DFT results

We ran TASK on the C vacancy (V_C) near the SiO<sub>2</sub>/4H-SiC(1-100) interface (distance to interface 1: 2.0 Å, within 4H-SiC, site coordination: 4 Si) (remark: one site in one model; shallow levels aren't counted; the defect moves or rebonds away from this site; includes a wider rearrangement of the stack) and found that its lowest-formation-energy charge state with the Fermi level at the valence band edge of 4H-SiC is 2 e and its stable charge state for E<sub>F</sub> at the 4H-SiC conduction band minimum is -2 e.